GaIr₂Nb₂Sb in No. 122 by HSE06 hybrid DFT -> calculated least direct gap 0.97 eV, calculated band gap with spin-orbit coupling 0.96 eV, calculated least direct gap with spin-orbit coupling 0.96 eV
F₅SbSn in No. 57 by r2SCAN+rVV10 -> volume 15.8 Å³/atom
CaCo₂F₈Mg in No. 65 by r2SCAN+U -> energy above hull 39 meV/atom, density 3.72 g/cm³
F₂NpO₃ in No. 12 by r2SCAN+rVV10 -> energy above hull 210 meV/atom, cohesive energy 5.05 eV/atom, density 5.41 g/cm³, formation energy with spin-orbit coupling -2.542 eV/atom
AsScSe in No. 62 by r2SCAN meta-GGA -> mean Bader basin volume (Sc) 10.9 Å³, mean Bader basin volume (As) 21.7 Å³, mean Bader basin volume (Se) 26.8 Å³
Ni7GaAs2Te2 in I4/mmm by r2SCAN meta-GGA -> plasma frequency 4.67 eV, rms Fermi velocity 6.21 ×10⁵ m/s, resistivity times mean free path 15.1 ×10⁻¹⁶ Ω m², lowest plasma frequency 1.55 eV, highest plasma frequency 5.61 eV, resistivity times mean free path along best axis 10.7 ×10⁻¹⁶ Ω m²
Al₃CuPd₂Zr₃ in No. 189 by r2SCAN meta-GGA -> permittivity at 633 nm (ε1) -0.40, permittivity at 633 nm (ε2) 26
Li3OsO4 in P2/c by r2SCAN meta-GGA -> mean Bader basin volume (Li) 2.9 Å³, mean Bader basin volume (Os) 10.8 Å³, mean Bader basin volume (O) 13.2 Å³
In₄Rh₃ in No. 166 by r2SCAN meta-GGA -> volume 18.3 Å³/atom
Gd2C2Cl in C2/c by r2SCAN meta-GGA -> calculated band gap 0.00 eV
BiSbZr₄ in No. 107 by r2SCAN meta-GGA -> mean Bader charge (Zr) 0.89 e, mean Bader charge (Bi) -1.71 e, mean Bader charge (Sb) -1.84 e
Hf4FeNi in I422 by r2SCAN meta-GGA -> resistivity times mean free path along worst axis 20.3 ×10⁻¹⁶ Ω m²
Y4ZnAl3 in P4/mmm by r2SCAN meta-GGA -> interband ε2 (0.5 eV) 14, interband ε2 (0.75 eV) 11, interband ε2 (1 eV) 14, interband ε2 (1.25 eV) 25, interband ε2 (1.5 eV) 36, interband ε2 (2 eV) 30
YAg8Ga4 in I4/mmm by r2SCAN meta-GGA -> electrons per atom (filled shells, Y 4d) 2.1, band centre from the Fermi level (filled shells, Y 4d) -2.29 eV, electrons per atom (filled shells, Ag 4d) 9.8, band centre from the Fermi level (filled shells, Ag 4d) -5.27 eV, electrons per atom (filled shells, Ga 4s) 1.2, band centre from the Fermi level (filled shells, Ga 4s) -7.18 eV
Ir2Al5 in P63/mmc by r2SCAN meta-GGA -> mean Bader basin volume (Ir) 37.2 Å³, mean Bader basin volume (Al) 6.7 Å³
Pd2AuTe3 in P-3m1 by r2SCAN meta-GGA -> electrons per atom (filled shells, Te 5p) 4.1, band centre from the Fermi level (filled shells, Te 5p) -3.12 eV
Mg3TaIr4 in P4/mmm, 193Ir Mössbauer spectrum by r2SCAN meta-GGA -> isomer shift against Ir metal (Ir) 0.20 mm/s
BaO₄RhSr in No. 107 by HSE06 hybrid DFT -> calculated gap of one spin 0.82 eV
Br₆SrTh in No. 12 by r2SCAN + spin-orbit coupling -> valence spin splitting 0.00 meV, valence spin splitting coefficient α 0.00 eV Å, conduction spin splitting 0.00 meV, conduction spin splitting coefficient α 0.00 eV Å
CdIMg₂O₆ in No. 146 by r2SCAN meta-GGA -> energy above hull 67 meV/atom, cohesive energy 3.83 eV/atom, density 5.41 g/cm³, formation energy with spin-orbit coupling -1.539 eV/atom
Mn₂O₈Sn₃ in No. 12 by r2SCAN+U -> distance to the next valence band of its spin 0.70 eV
Gd₃NOS₂ in No. 12 by r2SCAN shifted to the HSE06 gap -> refractive index at long wavelengths 2.37, electronic permittivity 5.59, refractive index at 589 nm 2.48, birefringence at long wavelengths 0.032, birefringence at 589 nm 0.037, Abbe number 16
YPtAl in Pnma by r2SCAN meta-GGA -> field gradient Vzz (Y) 5.30 ×10²¹ V/m², field gradient's asymmetry (Y) 0.06, field gradient Vzz (Al) -1.09 ×10²¹ V/m², field gradient's asymmetry (Al) 0.76, quadrupole coupling size (Al) 3.86 MHz, highest NQR line (Al) 1.06 MHz
Al₂CoIr₂MnV₂ in No. 115 by r2SCAN meta-GGA -> states at the Fermi level per eV per atom of its element (V 3d) 0.77, states at the Fermi level per eV per atom of its element (Mn 3d) 0.97, states at the Fermi level per eV per atom of its element (Co 3d) 0.15, states at the Fermi level per eV per atom of its element (Ir 5d) 0.36, states at the Fermi level per eV per atom of its element (Al 3p) 0.14